Calculated properties

Crystal  Space group  Case  Method  Remark  Frequency of the lowest Γ-point optical mode (negative values denote imaginary frequencies) [cm⁻¹]
tetragonal HfO₂  P4₂/nmc, tetragonal  ε_biax = -2% in the (001) plane  DFT (PBE)  doubtful  91.48